Simulation summary

Formula	Symmetry	Functional	Result
Bi3AlS6	Cmc21	r2SCAN+rVV10	band gap pressure coefficient 28.8 meV/GPa; calculated ∂Eg/∂(ln V) -1.70 eV; inverse volume compressibility 59.2 GPa
Cu₃Gd₃Sb₄	I4̄3d	DFT (r2SCAN)	band gap pressure coefficient -2.4 meV/GPa; calculated ∂Eg/∂(ln V) 0.20 eV; calculated V(∂Eg^dir/∂V) -0.58 eV; volume dependence of the magnetic moment, ∂ln m/∂ln V 0.02; inverse volume compressibility 80.2 GPa
Mg2(PO4)(OH)	Pnma	DFT (r2SCAN)	band gap pressure coefficient 48.1 meV/GPa; calculated ∂Eg/∂(ln V) -5.45 eV; calculated V(∂Eg^dir/∂V) -5.45 eV; inverse volume compressibility 113 GPa
Cu3VTe2Se2	Cmm2	DFT (r2SCAN)	band gap pressure coefficient -7.8 meV/GPa; calculated ∂Eg/∂(ln V) 0.29 eV; calculated V(∂Eg^dir/∂V) -0.21 eV; inverse volume compressibility 36.9 GPa